ordered Al0.75Ga0.25P0.25Sb0.75 [Pm] / PBEsol / Ga4PSb3–Al4PSb3 mixing energy (R3m endmembers as reference): 15.20 meV atom⁻¹